Simulation summary

We ran rev-vdW-DF2 on BH<sub>2</sub>N(C(CH<sub>3</sub>)(NCH<sub>3</sub>))(CH<sub>3</sub>) on a (111)-oriented Ni surface and found that its d<sub>min</sub>(B–Ni), adsorbate B to surface Ni is 2.02 Å, its d<sub>min</sub>(H–Ni), adsorbate H to surface Ni is 1.67 Å, its d<sub>min</sub>(N–Ni), adsorbate N to surface Ni is 1.96 Å, its d_B–H of the adsorbed species is 1.30 Å, its d_B–N of the adsorbed species is 1.51 Å and its longest intra-adsorbate N-C bond length is 1.48 Å.